Calculated properties

With DD-RSH-CAM, we obtain for interstitial Tm in Tm6UO12 (R-3) (remark: 4f levels left out) a transition level above valence band (+3/+2) of 2.32 eV and a transition level below conduction band (+3/+2) of 2.98 eV.

With r2SCAN+rVV10 with HSE06 band edges, we obtain for interstitial H in P2S7 (P21/c) an emission width at 300 K (hole capture at charge 0) of 0.58 eV.

Calculations on a Co-on-Sn substitution in Sn3TeSe8 (R-3m) (in the growth limit that most favours this defect) with r2SCAN+rVV10 with HSE06 band edges yield a formation energy with Fermi level at valence band top (charge +1) of 0.89 eV, a formation energy with Fermi level at valence band top (charge 0) of 0.54 eV and a formation energy with Fermi level at valence band top (charge -1) of 0.72 eV.

With r2SCAN with HSE06 band edges, we obtain for a Be-on-B substitution in Tm4O4(BO3)Cl (P21/c) (in the growth limit that most favours this defect) a formation energy with Fermi level in mid gap of -0.02 eV.

Calculations on ScHf3N4 (Pm-3m) with DFT-r2SCAN yield a states at Fermi level with spin-orbit coupling of 0.26 per eV per atom and a cohesive energy with spin-orbit coupling of 7.16 eV/atom.

With DFT-HSE06, we obtain for a C-on-O substitution complexed with a C-on-O substitution in monoclinic hafnium(IV) oxide (remark: C_O–C_O(+6) may not be converged; a level of C_O–C_O may be missing) a binding energy (positive if they attract) (C_O(+3) + C_O(+3) → C_O–C_O(+6)) of 2.23 eV.

Calculations on an Al-on-Zr substitution in ZrGe2O6 (C2/c) (in the growth limit that most favours this defect) with r2SCAN with HSE06 band edges yield a formation energy with Fermi level in mid gap of 0.73 eV.

With DFT-HSE06, we obtain for the (01-15) surface of SrCa2V2O8 (R-3) (ending in O over O and O, from the bulk band edges) an ionization energy of 8.32 eV.

With r2SCAN+rVV10 with HSE06 band edges, we obtain for a Ba vacancy in Ba2HfSe2S2 (I4/mmm) (remark: further charges may be stable) a unpaired electrons (charge +4) of 0.00, a unpaired electrons (charge +3) of 1, a unpaired electrons (charge +2) of 0.00 and a unpaired electrons (charge -2) of 0.00.

With r2SCAN with HSE06 band edges, we obtain for an As vacancy in PtSi3As2 (P1) (position 1a, x/a = 0.94, y/b = 0.56, z/c = 0.59) (remark: further charges may be stable) a unpaired electrons (charge 0) of 1 and a unpaired electrons (charge -1) of 0.00.

With r2SCAN+rVV10 with HSE06 band edges, we obtain for a Te-on-Se antisite in Cu2Al2Te3Se (C2) (in the growth limit that most favours this defect) a formation energy with Fermi level at valence band top (charge 0) of 0.00 eV.

Calculations on the (100) CoPdP surface (P4/nmm) (CoPdP termination above CoPdP) with DFT-r2SCAN yield a surface energy of 1.75 J/m².

Calculations on a Sn-on-N antisite in tin(II) oxide carbodiimide (Sn2O(CN2)) (Pccn) (in equilibrium with the host's decomposition products) with r2SCAN with HSE06 band edges yield a formation energy with Fermi level in mid gap of 3.68 eV.

With DFT-HSE06, we obtain for the (21-3) Gd4Zr3O12 surface (P1) (3 O termination above Gd4Zr3O9, from the bulk band edges) an ionization energy of 6.43 eV.

With DFT-r2SCAN, we obtain for the (100) Ti3As surface (P42/n) (Ti termination above As and Ti) a tensile surface stress averaged over directions of 0.9 N/m.

Calculations on a random alloy of Ge0.375Sn0.625S (Pnma) with r2SCAN+rVV10 yield a volume of 23.4 Å³ per atom.